{"formula": "Cd2Si2PAs3", "sg": "#5", "case": "germanium incorporated on the phosphorus sublattice (GeP), site fraction 1/4", "xc": "DFT-HSE06", "remark": "doubtful: it includes the strain energy of another functional's geometry", "substitution energy [eV]": 1.6}
{"formula": "Sc2RuNi", "sg": "#225", "case": "magnesium incorporated on the scandium sublattice (MgSc), site fraction 1/16", "xc": "DFT-HSE06", "remark": "doubtful: it includes the strain energy of another functional's geometry", "substitution energy [eV]": 1.0}